We ran HSE06 (partly with r2SCAN force constants) + T-matrix and Boltzmann transport on interstitial Pd in diamond cubic Si (Fd-3m) (neutral, 1e20 defects/cm³) (remark: the same calculation in r2SCAN missed its lab check; rough, as an atom is too loosely held to be harmonic) and found that its mean phonon-defect scattering rate from the force-constant change alone (1 THz) is 0.52 ns⁻¹, its mean phonon-defect scattering rate from the force-constant change alone (1.5 THz) is 3.8 ns⁻¹, its mean phonon-defect scattering rate from the force-constant change alone (2 THz) is 25 ns⁻¹, its mean phonon-defect scattering rate from the force-constant change alone (3 THz) is 270 ns⁻¹, its mean phonon-defect scattering rate from the force-constant change alone (4 THz) is 110 ns⁻¹ and its mean phonon-defect scattering rate from the force-constant change alone (6 THz) is 39 ns⁻¹. We ran PBEsol (partly with r2SCAN force constants) + T-matrix and Boltzmann transport on Ce$_{\mathrm{Ga}}$ in Ga1 In1 O4 Zn1 (R3m) (ordered approximant, net defect charge +1 e, 1×10²⁶ defects/m³, e-ph scattering omitted) (remark: the same calculation in r2SCAN missed its lab check on dopants that give free carriers; the defect's scattering is probably a little low; the real, disordered material conducts heat much less well) and found that its mean phonon-defect scattering rate from the force-constant change alone (0.5 THz) is 0.012 ns⁻¹, its mean phonon-defect scattering rate from the force-constant change alone (1 THz) is 0.20 ns⁻¹, its mean phonon-defect scattering rate from the force-constant change alone (1.5 THz) is 1.2 ns⁻¹, its mean phonon-defect scattering rate from the force-constant change alone (2 THz) is 12 ns⁻¹, its mean phonon-defect scattering rate from the force-constant change alone (3 THz) is 59 ns⁻¹ and its mean phonon-defect scattering rate from the force-constant change alone (4 THz) is 48 ns⁻¹. We ran PBEsol (partly with r2SCAN force constants) + T-matrix and Boltzmann transport on Ba on Ga's site in beta-Ga2O3 (C2/m) (tetrahedral Ga site, charge -1, no free-carrier scattering, 1e20 defects/cm³) (remark: the same calculation in r2SCAN missed its lab check on dopants that give free carriers; the defect's scattering is probably a little low; the longest shear waves are probably too slow) and found that its mean phonon-defect scattering rate from the force-constant change alone (1 THz) is 3.9 ns⁻¹. When Se$_{\mathrm{N}}$ in beta-Si$_{3}$N$_{4}$ (N site at Wyckoff 2c (3-fold axis), q = -1, without phonon–carrier scattering, defect density 1e20 cm⁻³) is calculated with PBEsol (partly with r2SCAN force constants) + T-matrix and Boltzmann transport (remark: the same calculation in r2SCAN missed its lab check on dopants that give free carriers; the defect's scattering is probably a little low; this method makes the pure crystal's conductivity far too high), the mean phonon-defect scattering rate from the force-constant change alone (2 THz) is 0.94 ns⁻¹, the mean phonon-defect scattering rate from the force-constant change alone (3 THz) is 9.7 ns⁻¹, the mean phonon-defect scattering rate from the force-constant change alone (4 THz) is 13 ns⁻¹, the mean phonon-defect scattering rate from the force-constant change alone (6 THz) is 160 ns⁻¹, the mean phonon-defect scattering rate from the force-constant change alone (8 THz) is 150 ns⁻¹ and the mean phonon-defect scattering rate from the force-constant change alone (12 THz) is 150 ns⁻¹. When W$_{\mathrm{C}}$ in cubic diamond (C) (1×10²⁰ cm⁻³ defects in the +2 charge state, W displaced from the lattice site on relaxation, without phonon–carrier scattering) is calculated with HSE06 (partly with r2SCAN force constants) + T-matrix and Boltzmann transport (remark: the same calculation in r2SCAN missed its lab check on dopants that give free carriers; from a small supercell, whose images affect the defect strongly), the mean phonon-defect scattering rate from the force-constant change alone (4 THz) is 0.38 ns⁻¹, the mean phonon-defect scattering rate from the force-constant change alone (6 THz) is 2.0 ns⁻¹, the mean phonon-defect scattering rate from the force-constant change alone (8 THz) is 6.5 ns⁻¹, the mean phonon-defect scattering rate from the force-constant change alone (12 THz) is 45 ns⁻¹, the mean phonon-defect scattering rate from the force-constant change alone (16 THz) is 190 ns⁻¹ and the mean phonon-defect scattering rate from the force-constant change alone (24 THz) is 170 ns⁻¹. When interstitial Na in MgO (Fm-3m) (charge +1, no free-carrier scattering, 1e20 defects/cm³) is calculated with PBEsol (partly with r2SCAN force constants) + T-matrix and Boltzmann transport (remark: the same calculation in r2SCAN missed its lab check on dopants that give free carriers; the defect's scattering is probably a little low), the mean phonon-defect scattering rate from the force-constant change alone (2 THz) is 1300 ns⁻¹, the mean phonon-defect scattering rate from the force-constant change alone (3 THz) is 390 ns⁻¹, the mean phonon-defect scattering rate from the force-constant change alone (4 THz) is 450 ns⁻¹, the mean phonon-defect scattering rate from the force-constant change alone (6 THz) is 300 ns⁻¹, the mean phonon-defect scattering rate from the force-constant change alone (8 THz) is 170 ns⁻¹ and the mean phonon-defect scattering rate from the force-constant change alone (12 THz) is 300 ns⁻¹.